When rocksalt MnO (#225) is calculated with r²SCAN+rVV10, the formation energy from the elements is -1.9 eV/atom. As measured, it has a formation enthalpy of -90.8 kcal/mol (298 K). We ran r²SCAN on a ScAg3Hg4(110) slab (#229) and found that its WF is 3.9 eV. We ran r²SCAN+U on Sr12CoMo11O48 (#5) and found that its ρ is 4.65 g/cm^3. We ran r²SCAN on cubic perovskite SrSiO3 and found that its formation energy from the elements is -3.0 eV/atom. In the lab, SrSiO3 (C2/c) shows a formation enthalpy of -1633.9 kJ/mol (298 K).